Calculations on In2Pd7Ba3 (C2/m, no. 12) with PET-MAD-S 1.6 (machine-learned potential) yield an average volume per atom of 21.9 A^3/atom.